Simulation summary

crystal	space group	case	functional	activation energy for silicon migration by the vacancy mechanism along the most favourable path, from a machine-learned interatomic potential [eV]
TiV2Si6	C222	ion: Si, by: vacancy, directions: 1	a learned potential (on structures that it relaxed and DFT didn't)	0.51